Calculated properties

GGA-PBE predicts that CsNaSe in P4/nmm, no. 129 has a calculated direct band gap of 2.118 eV.

DFT-LDA predicts that MgZn6O7 in C2/m, no. 12 (lattice fixed to that of CdZn6O7) has a calculated direct band gap of 1.591 eV.

GGA-PBEsol predicts that trigonal LiNbO3 (relaxed from the Cc phase) (remark: doubtful: it includes the strain energy of another functional's geometry) has an E_form of -2.6 eV per atom. When LiNbO3 (R3c) is measured, the formation enthalpy is -1338 kJ/mol.

DFT-LDA predicts that NiAs-type NiTe in P63/mmc, no. 194 (-2% [0001] uniaxial strain) has a lowest q = 0 optical phonon frequency ν_opt (minus sign if imaginary) of 99.68 1/cm.

GW (G₀W₀@PBE) gives tetragonal ZrO2 a calculated band gap of 5.5 eV. Experimentally, it has a band gap of 5.8 eV (tetragonal).

GGA-PBEsol gives RuSi2 in Fm-3m, no. 225 a density of states within about 0.2 eV of the Fermi energy of 0.739 states/eV per atom and a Fermi velocity averaged over the Fermi surface of 5.619 10⁵ m/s.

GGA-PBE predicts that Ta2NbMoCo8 in P3m1, no. 156 ((0001)-plane biaxial strain: +1.6%) has a cell volume per atom of 13 Å^3/atom.

GGA-PBE gives Be2YN2Cl in P-6m2 (-0.8% biaxial strain in the (0001) plane) a relative change in the (0001) interplanar spacing of 0.085 %.